DFT results

HfO₂, tetragonal, S.G. P42/nmc, 6.25% of cation sites occupied by Ce (film constrained in plane to the (001) net of the polar phase, biaxially strained by 0%, own lowest-energy orientation, alloy modeled by one Hf₃₀Ce₂O₆₄ SQS) was studied in HSE06 on r²SCAN+rVV10 geometries (remark: not checked against measurements), where its calculated band gap (counting any defect levels) equals 4.2 eV.
Within HSE, a Si atom (bonded to 1 O at 1.66 Å and 3 Si at 2.34 to 2.46 Å; 2.9 Å from the defect's centre; 2.0 Å into the Si from the interface) at interstitial H (charge 0; spin moment 1 μB; 0.1 Å into the Si from the interface) in a stack of atomistic model 2 of SiO₂ on the (001) surface of silicon (remark: one small model of the interface) is found to have an intrinsic-atomic-orbital (IAO) charge of Si (ground state) of 0.60 e.
Within DFT-LDA, monoclinic (P21/c) ZrO2 with Sn on 18.8% of the cation sites (stress-free, one quasi-random Zr26Sn6O64 cell) (remark: not checked against measurements) is found to have a mean optical permittivity of 5.22.
Within ωB97M-V/SMD//B3LYP-D4, the first transition state in the aqueous oxidation of the Si-C bond of Si(OH)3-CH3 (a cluster model of a low-k organosilicate) by H2O2 (3 further explicit waters, etchant at 1 mol/L, multistep oxidation; at this point: Si-O forms and 2 H transfers) is found to have a Si-C Wiberg bond order (bond to the leaving group) of 0.75, an intrinsic atomic orbital charge on the central Si of 1.78 e, an intrinsic atomic orbital charge on the leaving C of -0.93 e and a Si-O Wiberg bond order (forming bond) of 0.39.
Within transition-state theory on ωB97M-V//r²SCAN+rVV10, the reaction Ru(tmm)(CO)3 → Ru(tmm)(CO)2* + CO (Ru(tmm)(CO)3 = tricarbonyl(trimethylenemethane)ruthenium) at a full inhibitor layer of CF3COOH (bound by CF3COOH + NH2* → C2O2F3* + NH3; 3.4 per nm²) on amorphous Si3N4 with 4.3 NH2 and 4.3 NH per nm² (1.16 nm² cell, gas at 10 Pa) (remark: not checked against measurements; its edge-sharing tetrahedra may be unusually reactive; one patch of a glass that a learned potential made; the slab has a lower form; with estimated vibrations) is found to have a log10 of the rate constant of the reaction from the adsorbed state in s⁻¹ (250 °C) of -5.3.
Within rev-vdW-DF2, the reaction NiCp2* → Ni(cyclo[CCHCHCHCH])(Cp)* + H* on Ni/Si-terminated NiSi(111) is found to have a C-H distance in the transition state (breaking bond) of 1.59 Å, a magnitude of the transition state's imaginary frequency (rigid slab) of 694 cm-1, a net Bader charge on the adsorbate in the transition state of -1.33 e and a zero-point correction to the forward barrier of -0.16 eV.
Rh-for-Mo substitution in a freestanding 2H-phase MoSe₂ monolayer was studied in dielectric-dependent range-separated hybrid r²SCAN (remark: such values missed their lab check), where its transition level above valence band (+1/0) equals 0.91 eV, its transition level below conduction band (+1/0) equals 1.52 eV, its transition level relative to the vacuum level (+1/0) equals -5.07 eV, its transition level above valence band (0/-1) equals 1.81 eV, its transition level below conduction band (0/-1) equals 0.62 eV and its transition level relative to the vacuum level (0/-1) equals -4.17 eV.
The screw-oriented perfect dislocation in zinc telluride [F-43m] (Burgers vector 1/2⟨110⟩, line along ⟨110⟩, core structure: shuffle set, in the middle of a six-membered ring, dipole array with cores 21 Å apart) was studied in r²SCAN (remark: the same calculation in HSE06 missed its lab check), where its highest filled level above the bulk valence band (with a bulk gap of 1.8 eV) equals 0.14 eV and its lowest empty level above the bulk valence band (with a bulk gap of 1.8 eV) equals 1.62 eV.
Within r²SCAN+rVV10 with HSE06 band edges, a carbon interstitial defect in alpha-germanium selenide (best-case growth conditions for incorporation, μ_C = 0 eV with the elemental standard state as zero) (remark: a lower state may be missing; an unsure finite-size correction; not checked against measurements) is found to have a formation energy with Fermi level at valence band top (charge +4) of 4.00 eV.
Within optB88-vdW//r²SCAN+rVV10, the reaction [C6H6N]* + RuCp2 → C5H5* + [C6H6N]Ru(C5H5) (RuCp2 = bis(cyclopentadienyl)ruthenium) at a full inhibitor layer of aniline (bound by aniline → C6H6N* + ½ H2; 4.5 per nm²) on clean TiN(100) (in-plane cell area 1.78 nm²) (remark: not checked against measurements; from a constrained structure, not a true saddle) is found to have a transition-state energy (relative to the separated reactants) of 4.32 eV.
Within DLPNO-CCSD(T)/CBS//B3LYP-D4 plus ωB97M-V/SMD solvation, the aqueous reaction H2O + Si(OH)3(CH2CH2SiH3) → SiH3(CH2CH3) + Si(OH)4 (undissociated molecules at 1 mol/L in pure water, no explicit solvent) (remark: checked against only a few measurements) is found to have a Gibbs energy of reaction at 25 °C of -109.0 kJ/mol.
Within ωB97M-V//r²SCAN+rVV10, the reaction SiH2(g) + H* → SiH3* (insertion in a surface bond) at a surface Ga atom on H-covered GaN(0001) (H on three top atoms in four, 1.05 nm² cell) (remark: not checked against measurements) is found to have an activation barrier (from the adsorbed state) of 0.46 eV and a reverse barrier of 1.56 eV.
the aqueous cleavage of the Si-O bond of Si(OH)3-OSi(OH)3 (a cluster model of SiO2) by HO2⁻ (keeping its O-O bond) (3 further explicit waters, etchant at 1 mol/L, associative path) was studied in LC-ωPBE-D3(BJ)/SMD//B3LYP-D4 (remark: this method missed its lab check; the change with temperature is unreliable), where its log10 of the Eyring rate per bond in s⁻¹ (80 °C, 1 mol/L of etchant) equals 3.4.
the gas-phase reaction BCl2(OtBu) → BCl2(OH) + Me2C=CH2 was studied in ωB97M(2)//PBE0-D3(BJ) (remark: not checked against measurements), where its reaction enthalpy at 298 K equals 63.2 kJ/mol.
The initial uptake of MoCl5 with no inhibitor on bare W(110) versus amorphous Si3N4 with 4.3 NH2 and 4.3 NH per nm² (precursor at 10 Pa) was studied in transition-state theory on r²SCAN+rVV10 (no better than guessing on published processes) (remark: this method missed its lab check on sticking probabilities; first steps on ideal surfaces, not a film's selectivity; one patch of a glass that a learned potential made; the slab has a lower form; this approach missed its lab check on selectivity; uptake on Si3N4 may be too high; uptake on W(110) may be too high), where its log10 of the uptake rate on W(110) over that on Si3N4 (250 °C) equals 0.0, its log10 of the uptake rate on W(110) over that on Si3N4 (400 °C) equals 0.1 and its log10 of the uptake rate on W(110) over that on Si3N4 (550 °C) equals 0.5.
An O atom (neighbours Ga at 1.83 Å (which has 4 O), Zn at 1.88 Å (3 O), Zn at 1.90 Å (3 O); 3.28 Å from the defect) at an O vacancy (charge 0; the missing O was bonded to 1 In and 2 Zn; nearest metals In at 1.7 Å, Zn at 1.7 Å, Zn at 2.9 Å, Ga at 3.1 Å and Ga at 3.3 Å) in amorphous InGaZnO4 of low density (5.24 g/cm³) was studied in LAK ΔSCF on r²SCAN geometries (remark: not checked against measurements; a learned potential made the glass), where its core-level O 1s binding-energy shift (relative to its element's mean in the defect-free film) equals 0.84 eV.
gaseous RhOBr (name: bromooxorhodium) was studied in CCSD(T)//ωB97X-D3(BJ) (remark: not checked against measurements), where its vertical ionization energy equals 9.84 eV, its adiabatic electron affinity equals 2.96 eV and its anion vertical detachment energy equals 3.22 eV.
Within r²SCAN, vacant O site near the boundary between non-crystalline HfO₂ and non-crystalline InGaZn₄O₇ (4.3 Å from interface 1 in a-HfO₂, coordinated by 3 Hf) (remark: one site in one model; shallow levels aren't counted; a lower structure may be missing) is found to have a stable charge across the gap of amorphous InGaZn4O7 of 2 e.
Within PBEsol + a wind-force scattering model, a single Al self-diffusion hop by the vacancy mechanism in Al₃Ir intermetallic [P6₃/mmc] (2.76 Å hop from the Al 4f site to a symmetry-equivalent site, Δr = (0.33, 0.67, -0.16) in fractional coordinates) (remark: the same calculation in r2SCAN missed its lab check; the lattice has imaginary phonons in one or more functionals; the scattering model may not suit this case; its sign is often wrong in transition metals) is found to have an electron-wind coefficient K, the wind's effective charge times the resistivity (negative if pushed along the electron flow) (current along the jump) of 150 μΩ cm.
The initial uptake of Ge2H6 with no inhibitor on bare Si(100), with buckled dimers (p(2×2)) versus amorphous Si2N2O with 1.7 NH2, 3.4 OH and 3.4 NH per nm² (P_prec = 10 Pa) was studied in transition-state theory on optB88-vdW//r²SCAN+rVV10 (no better than guessing on published processes) (remark: r2SCAN+rVV10 missed its lab check on sticking probabilities; first steps on ideal surfaces, not a film's selectivity; one patch of a glass that a learned potential made; the limits are for a further step that takes 1 s or no time; the slab has a lower form; this approach missed its lab check on selectivity; uptake on Si2N2O is rough), where its lower limit of log10 of the uptake rate on bare Si over that on Si2N2O (600 °C) equals 8.6 and its upper limit of log10 of the uptake rate on bare Si over that on Si2N2O (600 °C) equals 10.5.
The vacancy-hydrogen pair (V_N–Hᵢ) in sinoite (disilicon dinitride oxide) (charge +1, spin 1/2, about C1 symmetry, nucleus: Si with 1 H at 1.55 Å, 1 O at 1.59 Å and 2 N at 1.69 to 1.71 Å, 3.52 Å from the atom with the most spin, mean of 2 alike) was studied in PBEsol on HSE06 geometries (remark: this charge is never the stable one; the isotropic part lacks core polarization), where its isotropic ²⁹Si hyperfine coupling a equals -196 MHz and its axial ²⁹Si hyperfine coupling b (A∥ = a + 2b) equals -17.5 MHz.
V_Ga near the interface of pseudomorphic Al₀.₅Ga₀.₅N on GaN(0001) (d = 6.0 Å into Al₀.₅Ga₀.₅N from interface 2, (000-1) N-face of GaN abutting Al₀.₅Ga₀.₅N, NN: 4 N) was studied in HSE (remark: one site in one model; a metastable level; the defect moves or rebonds away from this site; this method missed its lab check), where its transition level above valence band of GaN (+3/+2) equals 0.83 eV, its transition level below conduction band of GaN (+3/+2) equals 2.38 eV, its transition level above valence band of Al0.5Ga0.5N (+3/+2) equals 1.30 eV and its transition level below conduction band of Al0.5Ga0.5N (+3/+2) equals 2.85 eV.
Within r²SCAN+rVV10, the V(111)/Pca2_1-Hf₀.₅Zr₀.₅O₂(111)/V(111) junction in short circuit (monodomain ferroelectric 6 cation layers thick, bcc V strained to be commensurate with it, ordered cation sublattice, sharp interfaces, zero of polarization at cubic fluorite) (remark: this method missed its lab check; an electrode reconstructed; includes any change in the interface's bonding) is found to have a change in the electron barrier on polarization switching (pointing away from the electrode minus toward it) of -0.19 eV, a change in the electron barrier on polarization switching (pointing away from the electrode minus toward it, scaled to a thick film) of -0.18 eV and an effective screening length of -0.025 Å.
Within r²SCAN, Ni at the (10-11)[1-210] symmetric tilt grain boundary in hcp Ru (substituting for Ru, 7.6 solute atoms per nm²) is found to have a shortest Ni-Ru distance of 2.45 Å, a shortest Ni-Ni distance of 2.70 Å, a Bader charge of the Ni solute of 0.00 e and an expansion normal to the boundary, relative to the clean one of -0.22 Å.
gaseous InCl2(OAc) was studied in PBE0-D3(BJ), where its In-Cl distance (centre to ligand) equals 2.300 Å, its In-O distance (centre to ligand) equals 2.170 Å, its intrinsic atomic orbital charge on the central In equals 1.16 e and its Bader charge on the central In equals 1.76 e.
the H₃O⁺-assisted cleavage of the Si–N bond of Si(NH₂)₂(OH)-NH₂ (a Si3N4 model cluster) by HF in water (3 additional explicit water molecules, 1 M preassociated etchant, associative pathway) was studied in ωB97M-V/C-PCM//B3LYP-D4 (remark: this method missed its lab check), where its Gibbs energy of the reactant complex relative to the separated reactants (25 °C) equals -40.4 kJ/mol, its Gibbs energy of the first transition state relative to the separated reactants (Si-F forms, 25 °C) equals -27.0 kJ/mol, its Gibbs energy of the intermediate relative to the separated reactants (adduct, 25 °C) equals -134.2 kJ/mol, its Gibbs energy of the second transition state relative to the separated reactants (Si-N breaks, 25 °C) equals -90.9 kJ/mol and its Gibbs energy of the product complex relative to the separated reactants (25 °C) equals -194.1 kJ/mol.
Within PBE0-D3(BJ)//ωB97X-D3(BJ), the gas-phase ion-pair formation e⁻ + GaMe2(NHtBu) → GaMe(NHtBu)⁺ + CH3⁻ + e⁻ (remark: not checked against measurements) is found to have a thermochemical threshold energy at 0 K of 9.04 eV.
Within PBEsol on HSE06 geometries, In on Al's site in α-Al2O3 [R-3c] (charge -1, spin 1/2, about C3 symmetry, nucleus: O with 4 Al at 1.86 to 1.99 Å, 3.12 Å from the atom with the most spin, mean of 3 alike) (remark: this charge is never the stable one) is found to have an isotropic ¹⁷O hyperfine coupling a of -30.2 MHz, an axial ¹⁷O hyperfine coupling b (A∥ = a + 2b) of -1.51 MHz, a quadrupole coupling eQVzz/h of ¹⁷O of 2.04 MHz and a net spin on the atom (in its Voronoi cell) of 0.024 electrons.
the gas-phase dissociative ionization e⁻ + HfEt(NMe2)3 → HfEt(NMe2)2 + NMe2⁺ + 2 e⁻ was studied in B2GP-PLYP-D3(BJ)//ωB97X-D3(BJ) (remark: not checked against measurements; a ground state's spin is unsure; the ion is taken intact, though it has a lower isomer), where its thermochemical threshold energy at 0 K equals 13.14 eV.
Within r²SCAN-D4//ωB97X-D3(BJ), gaseous Si(vinyl)2 (name: divinylsilicon) (remark: not checked against measurements) is found to have a vertical ionization energy of 7.90 eV, an adiabatic ionization energy of 7.40 eV, a vertical electron affinity of 1.10 eV, an adiabatic electron affinity of 1.31 eV and an anion vertical detachment energy of 1.30 eV.
Within ωB97M-V/SMD//B3LYP-D4 with 12 explicit outer waters, the complexation equilibrium [SbF₄(H₂O)]⁻(aq) + F⁻(aq) ⇌ [SbF₅]²⁻(aq) + H₂O (remark: this method missed its lab check; the method's mean absolute error on like measurements is 1.8 log units) is found to have a log10 of the binding constant at 25 °C of -3.5 and a standard Gibbs energy of reaction at 25 °C of 19.8 kJ/mol.
H_O (one H on an O site) in amorphous In-Ga-Zn oxide with In:Ga:Zn = 10:1:1 (site-averaged, Fermi level at the conduction band minimum (n-type limit), ½O₂ and ½H₂ references) was studied in DD-PBE0 (remark: a learned potential made the glass; not checked against measurements; some of its traps are shallow in r2SCAN, and may ionise in a larger cell), where its formation energy (charge -1) equals 4.58 eV.